Q: What does r²SCAN+rVV10 give for a surface O atom (bonded to 2 Al, and to Al of the adsorbate; 0.1 Å below the adsorbate-free surface's top heavy atom; one of 2 alike) beside the adsorbed product of the step O-H* + O-AlMe2* → (O)2AlMe* + CH4 (earlier: AlMe3 monomer binds at O-H and loses Me as CH4) on surface-hydroxylated (0001) α-Al2O3 (areal density of bridging OH = 15.3 nm⁻²) (areal coverage of 0.73 per square nanometer) (remark: the product may have lower forms)?
A: The shortest bond length O-Al is 1.78 Å, the longest bond length O-Al is 1.89 Å and the bond length O-Al (to the adsorbate) is 1.73 Å.